Simulation summary

| Compound | Symmetry | System | Functional | Result | observed |
|---|---|---|---|---|---|
| intermetallic MnFeCo6 | No. 123 | - | MACE-MPA-0 (machine-learned potential) | arithmetic mean of the Voigt and Reuss shear moduli 63.82 GPa; VRH-averaged elastic modulus E 166.9 GPa; elastic stiffness constant C11 183.6 GPa; elastic stiffness constant C12 124.2 GPa; elastic stiffness constant C13 127.1 GPa; elastic stiffness constant C33 174.1 GPa | - |
| MnCdZn2O4 | Pm | - | MACE-MPA-0 (machine-learned potential) | arithmetic mean of the Voigt and Reuss shear moduli 29.18 GPa; VRH-averaged elastic modulus E 80.65 GPa; ν (Hill average) 0.382; longitudinal acoustic velocity (polycrystalline average) 5.317 km/s; polycrystalline transverse sound velocity 2.324 km/s; Debye temperature derived from elastic moduli 324.8 K | - |
| MgZnZr4O10 (magnesium zinc zirconium oxide) | No. 38 | - | DFT-r2SCAN | arithmetic mean of the Voigt and Reuss shear moduli 57.29 GPa; VRH-averaged elastic modulus E 153.3 GPa; ν (Hill average) 0.338; longitudinal acoustic velocity (polycrystalline average) 7.043 km/s; polycrystalline transverse sound velocity 3.486 km/s | - |
| In2Ga3N2As3 | No. 44 | - | PET-OMAD-S (machine-learned potential) | arithmetic mean of the Voigt and Reuss shear moduli 39.66 GPa; VRH-averaged elastic modulus E 103.2 GPa; ν (Hill average) 0.301; empirically estimated Vickers hardness 5.988 GPa; longitudinal acoustic velocity (polycrystalline average) 4.850 km/s; polycrystalline transverse sound velocity 2.589 km/s | - |
| Ga4AsSb2P | No. 6 | - | DFT-PBE | arithmetic mean of the Voigt and Reuss shear moduli 33.26 GPa; VRH-averaged elastic modulus E 82.55 GPa; ν (Hill average) 0.241; empirically estimated Vickers hardness 5.022 GPa; longitudinal acoustic velocity (polycrystalline average) 4.415 km/s; polycrystalline transverse sound velocity 2.579 km/s | - |
| GaAl2As3 | I-4m2 | on the lattice of GaAl2P3 | PET-OMat-S (machine-learned potential) | arithmetic mean of the Voigt and Reuss shear moduli 37.69 GPa; VRH-averaged elastic modulus E 101.3 GPa; elastic stiffness constant C11 167.0 GPa; elastic stiffness constant C12 64.13 GPa; elastic stiffness constant C13 91.96 GPa; elastic stiffness constant C33 139.2 GPa | - |
| Al2PAs | No. 31 | - | DFT-PBEsol | arithmetic mean of the Voigt and Reuss shear moduli 42.56 GPa; VRH-averaged elastic modulus E 108.3 GPa; ν (Hill average) 0.273; empirically estimated Vickers hardness 6.426 GPa; longitudinal acoustic velocity (polycrystalline average) 6.663 km/s | - |
| TaAs | P63/mmc | - | MACE-MPA-0 (machine-learned potential) | arithmetic mean of the Voigt and Reuss shear moduli 111.1 GPa; VRH-averaged elastic modulus E 286.2 GPa; energy relative to the I41md phase 30.39 meV per atom | - |
| rock-salt TiN | Fm-3m | - | PET-MAD-S 1.6 (machine-learned potential) | arithmetic mean of the Voigt and Reuss shear moduli 153.8 GPa; VRH-averaged elastic modulus E 383.4 GPa; elastic stiffness constant C11 550.9 GPa; elastic stiffness constant C12 103.0 GPa; elastic stiffness constant C44 119.0 GPa; ν (Hill average) 0.247 | shear modulus 192 GPa (cubic), Young's modulus 440 GPa, C11 625 GPa (cubic), C12 165 GPa (cubic), C44 163 GPa (cubic), Poisson's ratio 0.222 (ceramic, hot isostatically pressed at 180 MPa, about 99.3% dense, vibrating discs) |
| titanium orthosilicate | No. 65 | - | SevenNet-0 (machine-learned potential) | arithmetic mean of the Voigt and Reuss shear moduli 136.3 GPa; VRH-averaged elastic modulus E 343.7 GPa | - |
| omega-hafnium metal | - | - | PET-MAD-S 1.6 (machine-learned potential) | arithmetic mean of the Voigt and Reuss shear moduli 65.84 GPa; VRH-averaged elastic modulus E 159.5 GPa; elastic stiffness constant C11 188.9 GPa; elastic stiffness constant C12 65.98 GPa; elastic stiffness constant C13 26.05 GPa; elastic stiffness constant C33 213.9 GPa | Hf (P63/mmc): shear modulus 55.8 GPa (polycrystal average from elastic constants); Hf (hexagonal, P63/mmc): Young's modulus 138 GPa (298 K) |
| gallium(III) arsenide | - | - | DFT-PBE | arithmetic mean of the Voigt and Reuss shear moduli 38.78 GPa; VRH-averaged elastic modulus E 94.77 GPa; elastic stiffness constant C11 93.64 GPa; elastic stiffness constant C44 48.66 GPa; ν (Hill average) 0.222; empirically estimated Vickers hardness 5.856 GPa | shear modulus 46.6 GPa, Young's modulus 117 GPa, C11 118.8 GPa (single crystal, 293 K, ultrasonic), C44 59.5 GPa (298 K), Poisson's ratio 0.24, Knoop hardness 750 kgf/mm², or 7.35 GPa (cubic, 298 K) |